First-principles data

## tetragonal Ni₄Pt (I4/mmm, no. 139), without spin polarization
LDA (VWN) results
remark: doubtful: it includes the strain energy of another functional's geometry
relative energy E_rel (FM-initialized state taken as zero): 19.98 meV per Ni atom

## trigonal Al₂FeV₃C₂ (P3m1, no. 156), biaxially strained by +2% in the (0001) plane
PBEsol+DMFT results
max. long-lived d moment (PM state): 1.007 μB
max. d-shell μ_inst: 1.945 μB
quasiparticle mass enhancement 1/Z: 1.898

## cubic MgCoRuZr (F4̄3m, no. 216), keeping the ZrRuCoAl lattice
HSE06 results
remark: doubtful: the cells may be in different spin or electronic states, so their differences needn't come from the stated change
net magnetic moment μ: 0.2 μB/atom

## cubic InNaCs₂Br₆ (Fm3̄m, no. 225)
BEEF-vdW results
volume per atom: 38 Å3/atom

## Pt2FeNi2Si2 (C2/m), spins parallel
LDA results
volume per atom: 12 Å3/atom

## monoclinic Ga₃Pt₂Mg₂ (C2/m, no. 12)
vdW-DF-C09 results
mean density of states in a window of roughly ±0.2 eV centred on EF: 0.256 states/eV per atom

## trigonal NiRh₂Ru₇ (P3m1, no. 156)
PBEsol results
volume per atom: 13 Å3/atom

## orthorhombic Ga₂Ta₃Zr (Fmm2, no. 42)
PBEsol results
mean density of states in a window of roughly ±0.2 eV centred on EF: 0.497 states/eV per atom

## LiFeSn2O6 (R3), spins parallel
WC+U results
net magnetic moment μ: 0.5 μB/atom

## monoclinic Hg₃Sn₃Se₂Te₄ (C2/m, no. 12), C2/m-ordered, unlike-pair fraction 33%
PET-OMAD-S (machine-learned potential) results
total-energy difference E − E(ordered Cm): 2.038 meV/atom

## tetragonal Bi₂Sb₄O₈BrCl (I4/mmm, no. 139), keeping the In₂Sb₄O₈BrCl lattice
r2SCAN results
average nearest-neighbor distance: 2.307 Å
average nearest-neighbor distance at the 8-coordinate Bi site: 2.415 Å

## monoclinic ZnCdMg₂S₄ (Cm, no. 8)
vdW-DF-cx results
calculated VBM–CBM gap: 2.2 eV

## Nb3HfO8 (Pmmm), -2% uniaxial strain along [100]
PET-OMAD-S (machine-learned potential) results
E_strain: 3.429 meV/atom
uniaxial stress σ (positive in tension): -4.686 GPa

## tetragonal ordered Si₀.₅Sn₀.₅ (I4̄, no. 82), biaxially strained by -1.6% in the (001) plane
HSE06 results
calculated minimum direct band gap: 1.403 eV
E_strain: 5.099 meV/atom
avg. in-plane stress (+ = tension): -1.966 GPa

## orthorhombic ordered Al₀.₆₂₅Ga₀.₃₇₅N (C222, no. 21)
HSE06 results
remark: doubtful
hole conductivity effective mass (directional harmonic mean): 0.575 m_e

## NaCd2GaO4 (I-42m)
PBEsol results
electron effective mass m*: 0.19 m_e